{"compound": "IrSbP", "space_group": "P2₁/c", "method": "r2SCAN meta-GGA", "minimum distance between any two atoms [angstrom]": 2.356}
{"compound": "Zr₂FeSi₂", "space_group": "C2/m", "method": "r2SCAN meta-GGA", "minimum distance between any two atoms [angstrom]": 2.243}
{"compound": "Pb4SnS5", "space_group": "C2/m", "method": "r2SCAN meta-GGA", "minimum distance between any two atoms [angstrom]": 2.928}
{"compound": "WSnF5", "space_group": "C2/c", "method": "r2SCAN meta-GGA", "remark": "doubtful: the cells may differ in a second way, such as a distortion that only some of them made, so their differences needn't come from the stated change", "minimum distance between any two atoms [angstrom]": 1.948}
{"compound": "Au₃Ag₂CuIn₂", "space_group": "Cm", "method": "DFT (PBEsol)", "minimum distance between any two atoms [angstrom]": 2.694}
{"compound": "Tl₂HgBr₄", "space_group": "C2/m", "method": "HSE06 hybrid DFT", "minimum distance between any two atoms [angstrom]": 2.494}
{"compound": "CuTe₂Se₂", "space_group": "C2/c", "method": "DFT (PBEsol)", "minimum distance between any two atoms [angstrom]": 2.368}
{"compound": "CuZrF6", "space_group": "C2/m", "method": "r2SCAN meta-GGA", "minimum distance between any two atoms [angstrom]": 1.915}
{"compound": "Co₅Pd₂", "space_group": "C2/m", "method": "r2SCAN meta-GGA", "minimum distance between any two atoms [angstrom]": 2.420}
{"compound": "Nb₂TiC₃", "space_group": "C2/m", "method": "r2SCAN meta-GGA", "minimum distance between any two atoms [angstrom]": 2.194}
{"compound": "Sr₂CoReO₆", "space_group": "P2₁/c", "method": "r2SCAN meta-GGA", "remark": "not the ground state", "minimum distance between any two atoms [angstrom]": 1.905}
{"compound": "BaSn₂O₃", "space_group": "C2/c", "method": "HSE06 hybrid DFT", "minimum distance between any two atoms [angstrom]": 2.042}
{"compound": "SrYAuSe₃", "space_group": "P2₁/m", "method": "HSE06 hybrid DFT", "minimum distance between any two atoms [angstrom]": 2.628}
{"compound": "Mg₂CdSe₃", "space_group": "Cc", "method": "HSE06 hybrid DFT", "minimum distance between any two atoms [angstrom]": 2.574}
{"compound": "Cu₂ZrSTe₂", "space_group": "C2/m", "method": "HSE06 hybrid DFT", "minimum distance between any two atoms [angstrom]": 2.325}
{"compound": "SrYCuS₃", "space_group": "P2₁/m", "method": "r2SCAN meta-GGA", "minimum distance between any two atoms [angstrom]": 2.333}
{"compound": "Y₂CoSi₂", "space_group": "C2/m", "method": "r2SCAN meta-GGA", "minimum distance between any two atoms [angstrom]": 2.332}
{"compound": "Y₆As₅Bi", "space_group": "C2/m", "method": "r2SCAN meta-GGA", "minimum distance between any two atoms [angstrom]": 2.854}
{"compound": "HfPd₃(0001) slab", "space_group": "R3̄m", "system": "t_film = 18.3 Å", "method": "r2SCAN meta-GGA", "remark": "doubtful", "minimum distance between any two atoms [angstrom]": 2.703}
{"compound": "Ga3Al2N2Sb3", "space_group": "Cm", "method": "r2SCAN meta-GGA", "minimum distance between any two atoms [angstrom]": 1.958}
{"compound": "Ti₃Zr₂C₂N₃", "space_group": "C2/m", "method": "r2SCAN meta-GGA", "minimum distance between any two atoms [angstrom]": 2.137}
{"compound": "Ag2CdGeSeTe3", "space_group": "Cm", "method": "HSE06 hybrid DFT", "minimum distance between any two atoms [angstrom]": 2.401}
{"compound": "Pt₂NiCuAl₆", "space_group": "Cm", "method": "r2SCAN meta-GGA", "minimum distance between any two atoms [angstrom]": 2.410}
{"compound": "Ca3PdCu", "space_group": "P21/m", "method": "r2SCAN meta-GGA", "minimum distance between any two atoms [angstrom]": 2.379}
{"compound": "HfWO₄(100) slab", "space_group": "P4/nmm", "system": "t_film = 5.3 Å", "method": "r2SCAN meta-GGA", "remark": "doubtful: the cells may differ in a second way, such as a distortion that only some of them made, so their differences needn't come from the stated change", "minimum distance between any two atoms [angstrom]": 2.005}
{"compound": "CeRuSn", "space_group": "C2/m", "method": "r2SCAN meta-GGA", "minimum distance between any two atoms [angstrom]": 2.264}
{"compound": "BaSrRhO₃", "space_group": "C2/m", "method": "r2SCAN meta-GGA", "minimum distance between any two atoms [angstrom]": 1.931}
{"compound": "PbSn4Se5", "space_group": "C2/m", "method": "r2SCAN meta-GGA", "minimum distance between any two atoms [angstrom]": 2.987}
{"compound": "Ca₃Pd₂As₄", "space_group": "C2/m", "method": "r2SCAN meta-GGA", "minimum distance between any two atoms [angstrom]": 2.411}
{"compound": "CuIn2Sb2", "space_group": "P21/c", "method": "r2SCAN meta-GGA", "minimum distance between any two atoms [angstrom]": 2.638}
{"compound": "Bi₃SeS₃", "space_group": "P2₁/m", "method": "DFT (PBEsol)", "minimum distance between any two atoms [angstrom]": 2.671}
{"compound": "Co₂PtNi₈", "space_group": "C2/m", "method": "r2SCAN meta-GGA", "minimum distance between any two atoms [angstrom]": 2.429}